DFT results

A Ga atom (neighbours O at 1.90, 1.93, 2.04, 2.05, 2.10 and 2.12 Å; nearest metal Ga at 2.87 Å; 2.66 Å from the defect) at interstitial H (charge +1; as a hydroxyl; nearest metals Ga at 2.3 Å, Ga at 2.6 Å, Ga at 2.7 Å, Ga at 2.7 Å and Ga at 2.9 Å) in Ga₂O₃ in the amorphous state was studied in r2SCAN (remark: such values missed their lab check; a learned potential made the glass), where its quadrupole coupling C_Q of ⁷¹Ga equals 9.1 MHz and its field-gradient asymmetry η equals 0.75.
Within r2SCAN, a Ga atom (with a share of the trapped electrons; neighbours O at 1.90, 1.90 and 1.96 Å; nearest metal Ga at 2.64 Å; 1.52 Å from the defect) at an O vacancy (charge 0; the missing O was bonded to 3 Ga; nearest metals Ga at 1.5 Å, Ga at 1.8 Å, Ga at 2.4 Å, Zn at 3.2 Å and Ga at 3.5 Å) in amorphous gallium-zinc oxide (5:1 Ga:Zn) (remark: such values missed their lab check; a learned potential made the glass) is found to have a quadrupole coupling C_Q of ⁷¹Ga of -23.4 MHz and a field-gradient asymmetry η of 0.45.
A Ga atom (bonded to 4 O; 2.55 Å from the defect) at interstitial H (charge +1; as a hydroxyl; nearest metals Ga at 2.4 Å, In at 2.5 Å, Ga at 2.5 Å, Ga at 2.8 Å and Ga at 3.0 Å) in a-In–Ga–Zn–O with cation ratio In:Ga:Zn = 2:3:1 was studied in r2SCAN (remark: such values missed their lab check; a learned potential made the glass; includes a lasting rearrangement of the glass), where its quadrupole coupling C_Q of ⁷¹Ga equals 15.3 MHz and its field-gradient asymmetry η equals 0.61.
Within HSE06 on r²SCAN geometries, a Ga atom (bonded to 5 O; 3.23 Å from the defect) at an O vacancy (charge +2; the missing O was bonded to 1 In, 1 Ga and 1 Zn; nearest metals Ga at 2.4 Å, Zn at 2.6 Å, In at 2.6 Å, Ga at 2.8 Å and Ga at 2.9 Å) in amorphous In-Ga-Zn oxide (In:Ga:Zn = 1:4:1) (remark: such values missed their lab check; a learned potential made the glass) is found to have a quadrupole coupling C_Q of ⁷¹Ga of 12.8 MHz.
Within r2SCAN, a Ga atom (bonded to 4 O; to 5 O without the defect; 2.10 Å from the defect) at an O vacancy (charge +2; the missing O was bonded to 2 In and 2 Ga; nearest metals Ga at 2.0 Å, Ga at 2.1 Å, In at 2.6 Å, In at 2.7 Å and In at 3.6 Å) in amorphous indium-gallium oxide (3:1 In:Ga) (remark: such values missed their lab check; a learned potential made the glass) is found to have a quadrupole coupling C_Q of ⁷¹Ga of -14.8 MHz and a field-gradient asymmetry η of 0.45.
A Ga atom (with a share of the trapped electrons; neighbours O at 1.84, 1.87 and 1.88 Å; nearest metal In at 2.60 Å; 2.95 Å from the defect) at an O vacancy holding one H (charge -1; as H on metal; the missing O was bonded to 3 In and 1 Zn; nearest metals In at 2.0 Å, Zn at 2.2 Å, In at 2.3 Å, In at 2.3 Å and Ga at 3.0 Å) in amorphous In-Ga-Zn oxide (In:Ga:Zn = 3:1:1) was studied in LAK on r²SCAN geometries (remark: such values missed their lab check; a learned potential made the glass; it may ionize in a larger cell; metals trap two of the electrons, and in HSE06 such forms are almost never as stable as charge +1; includes a lasting rearrangement of the glass), where its quadrupole coupling C_Q of ⁷¹Ga equals -13.9 MHz and its field-gradient asymmetry η equals 0.11.
A Ga atom (bonded to 4 O at 1.81 to 1.84 Å) in amorphous indium-gallium oxide (1:5 In:Ga) (defect-free, quenched sample 6) was studied in LAK on r²SCAN geometries (remark: such values missed their lab check; a learned potential made the glass), where its quadrupole coupling C_Q of ⁷¹Ga equals -6.8 MHz.
Within r2SCAN, a Ga atom (bonded to 4 O; 3.64 Å from the defect) at an O vacancy (charge 0; the missing O was bonded to 4 Zn; nearest metals Zn at 1.8 Å, Zn at 1.8 Å, Zn at 1.9 Å, Zn at 3.0 Å and Ga at 3.3 Å) in amorphous gallium-zinc oxide (1:1 Ga:Zn) (remark: such values missed their lab check; a learned potential made the glass) is found to have a quadrupole coupling C_Q of ⁷¹Ga of 17.5 MHz and a field-gradient asymmetry η of 0.48.